DFT (r2SCAN) gives Pt at the Al position (Pt_Al) in InAl3As4 (P-43m, cubic) (alloy with ordered site occupancies) (remark: this charge state isn't settled) a platinum Bader net charge at a total defect charge of -1 of -0.38 e.
DD-PBE0 on HSE06 geometries predicts that Y on Hf's site next to interstitial H in HfZrO4 (Pc) (polar orthorhombic phase, Hf and Zr in alternate (001) planes, charge +1, spin 1/2, about C1 symmetry, nucleus: Hf with 7 O at 2.07 to 2.16 Å and 1 H at 2.42 Å, 3.22 Å from the atom with the most spin) (remark: the isotropic part lacks core polarization) has an A_iso(¹⁷⁷Hf) of -5.22 MHz and an axial part (A∥ − A_iso)/2 of the ¹⁷⁷Hf hyperfine tensor of -0.16 MHz.
RPBE on r²SCAN geometries gives one impact of a neutral 25 eV He atom on rearranged form of amorphous Si3N4 with NH2 and NH (incident along the normal, aimed at a point 0.1 Å from the highest Si atom, on a line that passes 0.60 Å from H 0.7 Å above the top and 0.66 Å from N at the top, slab at 0 K, at the moment of the greatest force on the projectile) (remark: not checked against measurements; one trajectory, not a mean; a learned potential made the glass) a system potential energy measured from that of the unperturbed target and the free projectile of 10.68 eV.
B2GP-PLYP-D3(BJ)//ωB97X-D3(BJ) predicts that the gas-phase ion-pair formation e⁻ + Nb(tBu)F4 → NbF4⁻ + tBu⁺ + e⁻ (remark: not checked against measurements) has a thermochemical threshold at 0 K of 7.24 eV.
hybrid DFT (HSE06) predicts that C at the O position next to Ge at the Al position (C_O–Ge_Al) in alpha-aluminum(III) oxide (R-3c, rhombohedral) (charge 0, spin 1/2, about C1 symmetry, nucleus: O with 1 Ge at 1.89 Å and 3 Al at 1.89 to 1.97 Å, 2.92 Å from the atom with the most spin) has a ¹⁷O Fermi contact term of -9.21 MHz, a ¹⁷O anisotropic HFCC A_aniso (A∥ = A_iso + 2A_aniso) of -2.92 MHz, an e²qQ/h for ¹⁷O of -3.55 MHz, a η_Q of 0.79, a spin-up minus spin-down electron count in the atom's Voronoi cell of 0.016 electrons and a local s-channel spin population (PAW-sphere projection) of 0.001 electrons.
RPBE predicts that boron monophosphide (F-43m, cubic) (fully relaxed (111)[-1-12] shear deformation) has a τ_true at shear strain γ = 1.4% of 2.06 GPa, a τ_true at shear strain γ = 3.5% of 5.24 GPa, a τ_true at shear strain γ = 7% of 10.8 GPa, a τ_true at shear strain γ = 10.5% of 16.4 GPa, a τ_true at shear strain γ = 14% of 22.1 GPa and a τ_true at shear strain γ = 17.5% of 27.5 GPa.
HSE06 ΔSCF on r²SCAN+rVV10 geometries gives a C atom (in C6H16HfN2; bonded to 2 H, N and C; one of 2 alike) of the adsorbed product of the step O-H* + O-Hf(NEtMe)3* → (O)2Hf(NEtMe)2* + HNEtMe (earlier: Hf(NEtMe)4 binds at O-H and loses NEtMe as HNEtMe) on OH-terminated m-ZrO2(-111) (4.5 bridging OH nm⁻²) (surface concentration Γ = 0.75 nm⁻²) (remark: its lab check passed, but had no case like this; the product may have lower forms) a binding energy E_b of the carbon 1s level with respect to the vacuum level of the surface without adsorbates (calibrated to one measured line) of 290.05 eV.
rev-vdW-DF2 gives Sc(N(CH3)2)2 adsorbed on Sc/Si-terminated ScSi(010) (axes c < a < b) a shortest Sc-Si distance (adsorbate Sc, surface Si) of 2.60 Å, a d_min(Sc_ads-Sc_surf) of 3.17 Å, a shortest N-Sc distance (adsorbate N, surface Sc) of 2.26 Å, an internal Sc-N bond length of the adsorbate of 2.15 Å, a r_max(C–N), adsorbate-internal bonds of 1.47 Å and a r_max(Sc–C), adsorbate-internal bonds of 2.62 Å.
RPBE//r²SCAN+rVV10 gives the reaction N(surface) + 3/2 F2(g) → 3 F(surface) + 1/2 N2(g) on initially bare ZrN(100), after replacing 4.8 N per nm² by 3 F each (0.84 nm² cell) (remark: not checked against measurements; a rebuilt layer, which a real surface needn't reach; its electronic state is in doubt) a mean differential reaction energy over the range from zero to this coverage of -10.73 eV.
DFT (r2SCAN) gives Sn at the Cu(111)/W(110) coincidence interface (interface of 10:8 surface cells, lattices rotated 5.3° relative to each other, W strain components -0.3% and -2.3%, one Cu atom per 1.11 nm² replaced by the solute at 3.1 Å from the interface) (remark: not checked against measurements; an idealized interface, with no sites tried inside the W) a solute binding energy relative to a substitutional site in bulk Cu, negative if bound of -0.21 eV.
hybrid DFT (HSE06) predicts that Sn at the Si position next to Sn at the Si position (Sn_Si–Sn_Si) in alpha-quartz silicon(IV) oxide (P3221, trigonal) (charge -1, spin 1/2, about C1 symmetry, nucleus: Sn with 4 O at 1.94 to 2.03 Å, part of the defect, 2.03 Å from the atom with the most spin) (remark: a lower, rearranged state exists; the isotropic part lacks core polarization) has a smallest-magnitude ¹¹⁹Sn A-tensor principal component of -4648 MHz, an intermediate-magnitude principal value of the ¹¹⁹Sn hyperfine tensor of -4698 MHz and a largest-magnitude principal value of the ¹¹⁹Sn hyperfine tensor of -5013 MHz.
rev-vdW-DF2 predicts that P_Cl in free-standing monolayer BiOCl (remark: a shallow level, mostly set by the cell's size; depends on the cell's size; one charge is never the lowest in HSE06 (negative U); such values missed their lab check) has a (2+/+) thermodynamic transition level above the valence band edge of 2.60 eV, a (2+/+) thermodynamic transition level below the conduction band edge of 0.15 eV and an absolute (+2/+1) transition level (vacuum level = 0) of -5.06 eV.